Simulation summary

Within B2GP-PLYP-D3(BJ)//ωB97X-D3(BJ), the electron-induced dipolar dissociation of gaseous MoO₂FCl into F⁻ and MoO₂Cl⁺ (remark: not checked against measurements) is found to have a 0 K thermochemical threshold energy of 11.35 eV.

cubic Mo (space group Im-3m) (under (123)[-1-11] shear, all other stress components relaxed) was studied in DFT-r2SCAN, where its effective elastic constant of the slowest sound wave at shear strain γ = 17.5% equals 5.6 GPa.

Within DFT-HSE06, the La_Hf defect in monoclinic HfO₂ (space group P2₁/c) (using elemental reference phases for the atomic chemical potentials) (remark: a hybrid suits this metal reservoir poorly; not checked against measurements) is found to have an E_form (EF at midgap) of 2.36 eV, a favored charge state for the Fermi level at the gap center of -1 e, a defect formation energy of the +1 charge state for EF at the valence band edge of 3.42 eV and a defect formation energy of the -1 charge state for EF at the valence band edge of 5.20 eV.

A C atom (bonded to 3 H and N; one of 8 alike) of intact adsorbed Zr(NMe2)4 on Ru(0001), with a full layer of H in fcc hollows (coverage 0.99 per nm²) was studied in PBEsol ΔSCF on r²SCAN+rVV10 geometries (remark: not checked against measurements; partly dissociated, with a bond stretched by over 18%; a bond of the surface opens), where its ΔEB(C 1s) relative to C bound to 3 H and N in TDMAZr vapor, vacuum-referenced by adding the adsorbate-free surface's work function equals -0.67 eV.

Within ωB97M-V//r²SCAN+rVV10, the reaction Al* + 3 F* + 3 SiH4(g) → Al vacancy + AlH3(g) + 3 SiH3F(g) at a top Al atom (originally bonded to 3 F and 3 O) on fluorinated α-phase Al₂O₃(0001) with 10.2 F per square nanometre (after surface restructuring, in a cell of 1.37 nm²) (remark: r2SCAN+rVV10 missed its lab check on which materials etch; the starting site has a lower form; the surface has many rebuilt forms, and lower ones may exist) is found to have a total reaction energy per atom removed of 6.32 eV.

Within DD-PBE0, O-vacancy defect in a-In-Ga-Zn-O of metal composition In:Ga:Zn = 1:4:1 (atomic) (sample #2, 174 atoms) (remark: a learned potential made the glass; not checked against measurements) is found to have an E_CBM − ε(+2/0), each charge state in its own ground-state site of 0.55 eV.

A free-standing (111) slab, 0.43 nm thick, of cubic IrAl (space group Pm-3m) (5 atomic layers, Al-terminated on both sides, T = 300 K, transport along [10-1]) was studied in PBEsol on rescaled r²SCAN geometries (remark: not checked against measurements), where its ballistic Landauer conductance per unit width at μ − EF = -0.2 eV equals 5.01 G₀/nm, its ballistic Landauer conductance per unit width at μ − EF = -0.1 eV equals 4.88 G₀/nm, its ballistic Landauer conductance per unit width at μ − EF = +0.1 eV equals 3.05 G₀/nm and its ballistic Landauer conductance per unit width at μ − EF = +0.2 eV equals 2.99 G₀/nm.

the gas-phase dissociation In(allyl)Me2 → In(allyl)Me + CH3 was studied in PBE0-D3(BJ)//ωB97X-D3(BJ) (remark: not checked against measurements), where its bond dissociation energy at 0 K equals 2.53 eV.

the gas-phase dissociative electron attachment e⁻ + n-C5H12 → CH3CH2CH2CH2CH2⁻ + H (parent molecule: pentane) was studied in CCSD(T)//ωB97X-D3(BJ) (remark: not checked against measurements), where its 0 K thermochemical threshold energy equals 4.28 eV.

dissociative ionization of gas-phase SOF₄ by electron impact to give SF₄⁺ + O + 2e⁻ was studied in B2GP-PLYP-D3(BJ)//ωB97X-D3(BJ) (remark: not checked against measurements), where its 0 K thermochemical threshold energy equals 15.28 eV.

Fe on Ga's site at the As core of the 90° Shockley partial in GaAs (space group F-43m) (Burgers vector 1/6⟨112⟩, line along ⟨110⟩, glide plane (111), core structure: glide set, with the double-period reconstruction, one defect per 16.0 Å of line) was studied in HSE06 on r²SCAN geometries (remark: not checked against measurements), where its most stable charge state at the dislocation core with the Fermi level at mid-gap equals -1 e, its lowest-formation-energy charge state in the bulk crystal, EF at midgap equals -1 e and its bulk defect level (0/-1) above Ev equals 0.36 eV.

An O atom (neighbours Ga at 1.92 Å (which has 5 O), In at 2.12 Å (5 O), In at 2.21 Å (6 O), In at 2.44 Å (4 O); 2.79 Å from the defect) at an O vacancy (charge +1; the missing O was bonded to 2 In and 1 Ga; nearest metals In at 2.1 Å, In at 2.3 Å, Ga at 3.3 Å, In at 3.4 Å and In at 3.6 Å) in amorphous In-Ga oxide (In:Ga = 1:1) was studied in LAK on r²SCAN geometries (remark: a learned potential made the glass; it may ionize in a larger cell; this form is never the stable one in HSE06), where its s-like net spin within the atom's PAW radius equals 0.015 electrons and its spin-up minus spin-down p occupancy of the atom's PAW sphere equals 0.047 electrons.

Within DD-PBE0 on HSE06 geometries, the Hᵢ-Va_O associate in α-quartz GeO₂ (space group P3₁21) (charge 0, spin 1/2, about C1 symmetry, nucleus: O with 2 Ge at 1.73 to 1.78 Å, 3.97 Å from the atom with the most spin) (remark: this charge is never the stable one) is found to have a ¹⁷O isotropic hyperfine coupling constant of -64.0 MHz, a ¹⁷O dipolar hyperfine coupling T (A∥ = a_iso + 2T) of -10.4 MHz, an oxygen-17 quadrupole coupling constant (QCC) of -6.98 MHz and a spin density integrated over the atom's Voronoi cell of 0.061 electrons.

Within DFT-r2SCAN, off-center substitutional N at the Cu site in trigonal Cu₂Al₃ (space group P-3m1) is found to have a relaxation volume V_rel calculated with a supercell of 180 lattice sites of -1.8 Å³, a separation between the defect atom and its nearest Al neighbour of 1.85 Å, a displacement of the N defect atom from its site center of 1.36 Å and a Q_Bader(N), defect atom of -2.57 e.

Within r²SCAN+rVV10, the reaction Si-CH3 + H2O → Si-OH + CH4 of one molecule with one Si-CH3 bond in amorphous organosilicate dielectric (SiCOH) containing one -CH3 group per silicon atom (simulated as Si₂₂C₂₂O₃₃H₆₆) (at one 1.83 Å bond picked for a low product, with the attacked Si bonded to 3 O and 1 C, and the leaving C to 3 H and 1 Si at angles of 108°, 111° and 113° to the bond, before the molecule comes) (remark: the glass is a bond-switching model) is found to have an atoms-in-molecules (AIM) charge on the Si undergoing attack of 3.15 e and a Bader charge on the leaving C atom of -0.78 e.

a 3-layer-thick MoS₂ nanosheet in AbA/BcB/CaC registry (notation starts at the bottom, capitals mark anions, charge added by symmetric dual gating, carriers thermalized at 300 K, structure kept fixed) was studied in r²SCAN+rVV10 (remark: not checked against measurements), where its carrier density in layer 1 from the bottom normalized to the total of 1×10¹³ electrons/cm² equals 0.56, its carrier density in layer 2 from the bottom normalized to the total of 1×10¹³ electrons/cm² equals 0.24, its carrier density in layer 3 from the bottom normalized to the total of 1×10¹³ electrons/cm² equals 0.20, its carrier density in layer 1 from the bottom normalized to the total of 3×10¹³ electrons/cm² equals 0.49, its carrier density in layer 2 from the bottom normalized to the total of 3×10¹³ electrons/cm² equals 0.18 and its carrier density in layer 3 from the bottom normalized to the total of 3×10¹³ electrons/cm² equals 0.33.

Within DFT-r2SCAN, the Nᵢ defect in monoclinic HfZrO₄ (space group Pc) (polar orthorhombic phase, alternating Hf/Zr (001) layers, charge state +3) (remark: such values missed their lab check, which had only other elements) is found to have an initial-state chemical shift of the zirconium 3d binding energy for one atom 2.9 Å from the centre of the defect, referenced to the perfect lattice of 0.76 eV, an initial-state chemical shift of the zirconium 3d binding energy for one atom 3.1 Å from the centre of the defect, referenced to the perfect lattice of 0.47 eV and an initial-state chemical shift of the zirconium 3d binding energy for one atom 3.4 Å from the centre of the defect, referenced to the perfect lattice of 0.69 eV.

Within LC-ωPBE-D3(BJ)/SMD//B3LYP-D4, the Ga-N bond-breaking step in wet etching of GaN (modeled by the GaCl₂(H₂O)-NH₂ cluster) by liquid water (hydrolysis in pure H₂O, 3 explicit waters in addition to the reactants) (remark: this method missed its lab check; the metal has fewer neighbors than in many solids, so may react far more easily than its film; the metal may hold too few waters; ωB97M-V's barriers on metals are below measured ones) is found to have an activation free energy at 25 °C (largest rise from the reactants or any earlier minimum) of 54.3 kJ mol⁻¹ and a decadic logarithm of the Eyring–Polanyi rate per bond in s⁻¹ at 25 °C in neat water of 3.3.

Within DFT-PBEsol, Cu self-diffusion along the coincidence interface of Cu(111) with Si-terminated 3C-SiC(111) (coincidence-site match of 13:9 surface cells, θ = 13.9°, SiC strain -1.4%, -1.4%) (remark: the same calculation in r2SCAN missed its lab check; an idealized interface) is found to have a copper vacancy migration barrier in the [-101] direction of 0.67 eV, a copper vacancy migration barrier in the [1-21] direction of 0.67 eV, a Cu self-interstitial Em ∥ [-101] of 0.67 eV and a Cu self-interstitial Em ∥ [1-21] of 0.67 eV.

cubic LiRuIn₂ (space group Fm-3m) (r2SCAN-optimized geometry) was studied in DFT-PBEsol, where its ρ₀λ figure of merit in the constant-mean-free-path approximation equals 9.94 ×10⁻¹⁶ Ω m².

The etch step (*Si)SiH3 + H(g) → *Si• + SiH4(g) (H• breaking the last Si-Si back bond; once the site has reacted with 2 H2) on H-Si(110) surface with each top Si atom singly terminated (cell area 1.25 nm²) was studied in rev-vdW-DF2//r²SCAN+rVV10 (remark: r2SCAN+rVV10 missed its lab check on barriers; no saddle was found; semilocal DFT tends to lower or remove radicals' barriers), where its ΔE_overall (maximum of later-state minus earlier-state energy, incl. desorption) equals 0.25 eV.

the gas-phase reaction SiMe3(SiH3) → SiMe2(SiH3) + Me was studied in a collision-limit estimate on ωB97M-V//PBE0-D3(BJ) (remark: not checked against measurements), where its log10 k∞ (s⁻¹), upper bound, 200 °C equals -22.5, its log10 k∞ (s⁻¹), upper bound, 300 °C equals -15.3 and its log10 k∞ (s⁻¹), upper bound, 400 °C equals -10.2.

Within HISS, an O vacancy with 2 La in place of 2 Hf beside it near the interface of amorphous HfO2 on amorphous InGaZn4O7 (0.2 Å into the amorphous HfO2 from interface 1) (remark: one site in one model; shallow levels aren't counted) is found to have a stable charge state at the VBM of amorphous InGaZn₄O₇ of 2 e and a stable charge state at the CBM of amorphous InGaZn₄O₇ of 0.00 e.

gaseous Sb(iPr)Cl2 (name: dichloro(isopropyl)antimony) was studied in ωB97X-D3(BJ), where its Hirshfeld partial charge on antimony equals 0.41 e, its iPr group charge (Hirshfeld) equals -0.04 e and its q_Hirshfeld per Cl atom equals -0.19 e.